Computed values

crystal; theory; remark; maximum possible log10 k∞ at 200 °C, k∞ in s⁻¹; maximum possible log10 k∞ at 300 °C, k∞ in s⁻¹; maximum possible log10 k∞ at 400 °C, k∞ in s⁻¹
gas-phase reaction AlCl2(NHEt) → AlCl2 + NHEt; a collision-limit estimate on r2SCAN-D4//PBE0-D3(BJ); not checked against measurements; -23.8; -16.3; -11.0
gas-phase reaction AuMe(CO) → AuMe + CO; a collision-limit estimate on CCSD(T)//PBE0-D3(BJ); not checked against measurements; 3.4; 5.9; 7.6